DFT (PBEsol) predicts that the tantalum aluminum boride TaAlB₄ [P6/mmm] has an incompressibility of 230 GPa.

r2SCAN+rVV10 predicts that the gold gallium telluride AuGaTe₂ [I4̄2d] has an incompressibility of 57 GPa.

r2SCAN+rVV10 gives TlSbTeO₆ [Imma] an incompressibility of 133 GPa.

DFT (PBEsol) predicts that intermetallic Ti₃Zn₄Al₅ [Pmmm] has an incompressibility of 115 GPa.